Computed values

SrW2Se6 (C2/m) was studied in r2SCAN-L, where its strong-absorption onset (α = 10 μm⁻¹) equals 0.906 eV, its reflectance R at λ = 589 nm equals 31.01 %, its refractive index at 589 nm equals 2.932, its extinction coefficient k at 589 nm equals 1.240, its refractive index at 193 nm equals 1.716 and its extinction coefficient k at 193 nm equals 1.547.